Computed values

Task: estimate the LAK result for SnGe₂Si₅ [P4̄2m, no. 111] (-1% axial strain in the [001] direction).
Answer: volume per atom 23 Å³/atom

Q: What does PET-OMAD-S (machine-learned potential) give for Nb₃W₂Mo₂ [R3̄m, no. 166]?
A: The softest optical mode frequency at q = 0 (negative if unstable) is 123.0 cm-1.

Q: What does DFT (PBEsol) give for RuGe₂ [I4/mcm, no. 140]?
A: The N(E) within ~0.4 eV of EF is 0.533 states/eV per atom, the isotropic shear modulus μ (Hill approximation) is 82.04 GPa, the polycrystalline Young's modulus (Hill) is 212.4 GPa, the elastic stiffness coefficient c11 is 292.5 GPa, the elastic stiffness coefficient c12 is 113.4 GPa and the elastic stiffness coefficient c13 is 108.2 GPa.

Q: What does PET-OMat-S+D3(BJ) (machine-learned potential) give for gamma-InSe [R3m]?
A: The volume per atom is 29 Å³/atom.

Task: estimate the Stillinger-Weber (force field) result for Cd₂Hg₂ZnS₅ [Imm2, no. 44].
Answer: volume per atom 24 Å³/atom

Task: estimate the rVV10 result for HfPtSSe₃ [P3m1, no. 156].
Answer: computed smallest direct gap 0.922 eV

Q: What does WC give for ScGa₂AlN₄ [Amm2, no. 38]?
A: The directional harmonic mean hole mass ⟨1/mh*⟩⁻¹ is 1.722 mₑ.

Q: What does PBEsol+D3(BJ) give for Ga₄P₃As [P3m1, no. 156]?
A: The computed smallest direct gap is 1.004 eV.

Task: estimate the DFT (PBEsol) result for CaTaVO₆ [Cm, no. 8] (remark: doubtful).
Answer: CBM effective mass 2.72 mₑ

Q: What does PBEsol+U+SOC give for thortveitite-type cobalt(II) pyroarsenate (at 5 GPa)?
A: The magnetic moment per atom is 0.5 Bohr magnetons per atom.

Q: What does GAM give for In₃GaN₂As₂ [Cm, no. 8] (biaxial ε∥ = +1%, (010) plane) (remark: without LO-TO splitting)?
A: The highest optical phonon frequency at Γ is 452 cm-1.

Task: estimate the DFT (PBEsol) result for YV₂Ge₂ [I4/mmm, no. 139].
Answer: elastic stiffness coefficient c33 259.4 GPa, elastic stiffness coefficient c44 98.24 GPa and Poisson's ratio (Voigt–Reuss–Hill average) 0.320

Q: What does LMBJ give for Ni₂SnO₄ [Fd3̄m, no. 227] (remark: not the ground state)?
A: The maximum local spin moment is 1.799 Bohr magnetons.

Task: estimate the DFT (PBEsol) result for MgCaO₂ [Pmmn, no. 59].
Answer: computed smallest direct gap 4.262 eV

Q: What does DFT (r2SCAN) give for Pt₄Cu [I4/m, no. 87]?
A: The formation energy is -0.1 eV atom⁻¹.

Task: estimate the WC result for Hf3Ru2Fe [P4/mmm].
Answer: magnetic moment per atom 0.0 Bohr magnetons per atom

Q: What does PET-OMAD-S (machine-learned potential) give for Al₅AsSb₄ [R3m, no. 160]?
A: The compression modulus is 53 GPa.

Task: estimate the DFT-LDA result for HfZrSe₂Te₂ [P3̄m1, no. 164].
Answer: computed VBM–CBM gap 0.0 eV

Task: estimate the DFT-LDA result for stannous telluride (SnTe) [P6₃mc, no. 186].
Answer: N(E) within ~0.2 eV of EF 0.089 states/eV per atom

Q: What does HSE06+BSE give for strontium orthovanadate (Sr₃V₂O₈) [R3̄m, no. 166] (biaxial ε∥ = -3.6%, (0001) plane)?
A: The lowest direct exciton binding energy is 1.767 eV, the spectral position of the lowest-energy bright exciton is 3.753 eV and the index of refraction n at a wavelength of 589 nm accounting for electron-hole attraction is 2.051.

Q: What does DFT-LDA give for RbKHgP [P63mc]?
A: The N(E) within ~0.2 eV of EF is 0.736 states/eV per atom.

Task: estimate the r2SCAN+rVV10 result for Fe₂Co [I4/mmm, no. 139] (at 4 GPa).
Answer: N(E) within ~0.2 eV of EF 0.363 states/eV per atom, average vF 5.878 10⁵ m/s, spin polarisation of the electronic states near the Fermi level -23.35 % and maximum local spin moment 2.904 Bohr magnetons

Q: What does r2SCAN+rVV10 give for ZrHfS₃Te [P3m1, no. 156]?
A: The softest optical mode frequency at q = 0 (negative if unstable) is 18.26 cm-1.

Q: What does r2SCAN+SOC give for Zr₆WPt [I4/mmm, no. 139] (-1.6% axial strain in the [110] direction)?
A: The N(E) within ~0.2 eV of EF is 1.026 states/eV per atom, the total energy per atom referenced to zero strain is 2.408 meV per atom and the longitudinal stress in uniaxial tension (+) or compression (−) is -2.311 GPa.